{"formula": "HfCoPdIn", "sg": "P42/mmc", "xc": "BEEF-vdW", "remark": "doubtful", "DOS near EF (about ±0.4 eV) [states/eV per atom]": 0.633, "spin polarisation near the Fermi level [%]": -6.09, "highest spin magnetic moment among all atomic sites [μ_B]": 0.796}
{"formula": "hexagonal YPt₃B₂", "sg": "P6/mmm", "xc": "BEEF-vdW", "DOS near EF (about ±0.2 eV) [states/eV per atom]": 0.652}
{"formula": "triclinic HgMn₂Zn₂STe₄", "sg": "P1", "xc": "HSE06", "computed band gap [eV]": 1.40}
{"formula": "tetragonal NbCu₂", "sg": "I4/mmm", "xc": "HSE06", "formation enthalpy [eV atom⁻¹]": 0.12}
{"formula": "hexagonal CrSn₂", "sg": "P6₂22", "case": "+1.5% biaxial strain in the (0001) plane, other dimensions held", "xc": "v2-sregTM", "DOS near EF (about ±0.2 eV) [states/eV per atom]": 0.648, "spin polarisation near the Fermi level [%]": 2.38, "highest spin magnetic moment among all atomic sites [μ_B]": 3.012}
{"formula": "chalcopyrite LiInTe2", "sg": "I-42d", "xc": "GW (G0W0@PBE)", "computed band gap [eV]": 2.39, "experiment": "band gap = 1.46 eV (chalcopyrite)"}
{"formula": "tetragonal Hf₄Ru₃Zn", "sg": "P4/mmm", "xc": "r2SCAN", "C33 [GPa]": 276.5, "C44 [GPa]": 87.61, "Poisson's ratio (Hill)": 0.277, "longitudinal wave speed cL in a polycrystal [km/s]": 4.829, "vt (polycrystal) [km/s]": 2.683, "θD^el [K]": 345.6}
{"formula": "In2Ni3As", "sg": "R-3m", "xc": "HSE06", "DOS near EF (about ±0.2 eV) [states/eV per atom]": 0.283}
{"formula": "cubic TiFe₄Ir", "sg": "F4̄3m", "case": "+2.4% uniaxial strain along [001], other dimensions held", "xc": "r2SCAN", "remark": "doubtful", "DOS near EF (about ±0.2 eV) [states/eV per atom]": 0.866, "spin polarisation near the Fermi level [%]": -57.63, "highest spin magnetic moment among all atomic sites [μ_B]": 2.756, "orbital part of the moment on the most strongly magnetic element [μ_B]": 0.084, "strain energy [meV/atom]": 6.292, "axial stress under uniaxial loading (tensile positive) [GPa]": 6.293}
{"formula": "rhombohedral Ni₂CuAl₄", "sg": "R3̄m", "xc": "SOGGA", "remark": "doubtful: it includes the strain energy of another functional's geometry", "formation enthalpy [eV atom⁻¹]": -0.21}
{"formula": "monoclinic TaSn₂Pt₂S₁₀", "sg": "C2/m", "xc": "r2SCAN+D3(BJ)", "ρ [g/cm3]": 5.995, "mean nearest-neighbor separation [Å]": 2.441, "cell length a [Å]": 30.63, "lattice parameter b [Å]": 3.587, "unit cell dimension c [Å]": 5.694, "lattice angle β of the conventional cell [°]": 90.29}
{"formula": "Ba3La6CoCu2", "sg": "P-31m", "case": "P-31m order with 33% unlike pairs", "xc": "PBEsol", "cell volume per atom [A^3/atom]": 35.8}